spin-polarised G0W0 from HSE06 run on ZrMoO4 (I41/amd) finished: energy of the lowest unoccupied d state relative to the CBM (G0W0 on HSE06) = 0.00 eV
spin-polarised G0W0 from HSE06 run on FeO (C2/c), start: HSE06 finished: energy of the lowest unoccupied d state relative to the CBM (G0W0 on HSE06) = 1.17 eV
spin-polarised G0W0 from HSE06 run on Mn5O8 (C2/m) finished: energy of the lowest unoccupied d state relative to the CBM (G0W0 on HSE06) = 0.00 eV
spin-polarised G0W0 from HSE06 run on SnVO4 (I4_1md), start: HSE06 finished: energy of the lowest unoccupied d state relative to the CBM (G0W0 on HSE06) = 0.00 eV
spin-polarised G0W0 from HSE06 run on Bi2NiO6 (P4_2/mnm), start: HSE06 finished: energy of the lowest unoccupied d state relative to the CBM (G0W0 on HSE06) = 4.81 eV
spin-polarised G0W0 from HSE06 run on VO (Pmmn) finished: energy of the lowest unoccupied d state relative to the CBM (G0W0 on HSE06) = 0.43 eV
spin-polarised G0W0 from HSE06 run on HfV2O6 (P42/mnm), start: HSE06 finished: energy of the lowest unoccupied d state relative to the CBM (G0W0 on HSE06) = 0.00 eV
spin-polarised G0W0 from HSE06 run on Cu3InO6 (Cmmm) finished: energy of the lowest unoccupied d state relative to the CBM (G0W0 on HSE06) = 0.00 eV
spin-polarised G0W0 from HSE06 run on CaIrO3-type Fe2O3 finished: energy of the lowest unoccupied d state relative to the CBM (G0W0 on HSE06) = 0.00 eV
spin-polarised G0W0 from HSE06 run on TiTaO4 (I41md), start: HSE06 finished: energy of the lowest unoccupied d state relative to the CBM (G0W0 on HSE06) = 0.00 eV
spin-polarised G0W0 from HSE06 run on NaFeTi3O8 (Cm) finished: energy of the lowest unoccupied d state relative to the CBM (G0W0 on HSE06) = 0.00 eV